Calculations on the (110) face of Zr4CN (space group I41md) (8.1 Å film) with HSE06 hybrid DFT (remark: doubtful: it includes the strain energy of another functional's geometry) yield a γ_surf of 2.46 J/m^2.